Compound & Case & Method & Remark & 12 eV total electron ionisation (EI) cross-section [Å²] & 15 eV total electron ionisation (EI) cross-section [Å²] & 20 eV total electron ionisation (EI) cross-section [Å²] & 30 eV total electron ionisation (EI) cross-section [Å²] & 50 eV total electron ionisation (EI) cross-section [Å²] & 70 eV total electron ionisation (EI) cross-section [Å²] \\
\hline
gaseous Zr(NCO)4 & name: tetrakis(isocyanato)zirconium & binary-encounter-Bethe (BEB) theory on Hartree-Fock orbitals with an ωB97M-V threshold & not checked against measurements; Hartree-Fock's electronic state may differ from DFT's & 0.188 & 1.40 & 4.13 & 10.1 & 16.0 & 18.2 \\